Calculated properties

At the r²SCAN+U level, KCe2InBr8 (P2/m, no. 10) shows a volume per atom of 39.8 Å3/atom.

According to r2SCAN meta-GGA, CoNiPdPt (I-4m2, no. 119) has a volume per atom of 13.2 Å3/atom.

According to r2SCAN meta-GGA, Zr2GeSb (R-3m, no. 166) has a volume per atom of 22.7 Å3/atom.

At the r2SCAN meta-GGA level, NdGdS3 (Cmcm, no. 63) shows a volume per atom of 24.3 Å3/atom.

According to r²SCAN+rVV10, Pb5InBr11 (C2/m) has a volume per atom of 33.2 Å3/atom.

According to r2SCAN meta-GGA, Ba2RuPdGa6 (R-3m, no. 166) has a volume per atom of 22.3 Å3/atom.

According to r²SCAN+rVV10, Tl2ZrBr4Cl2 (C2/m) has a volume per atom of 30.1 Å3/atom.

According to r2SCAN meta-GGA, MnNi6Ir (P4/mmm) has a volume per atom of 11.5 Å3/atom.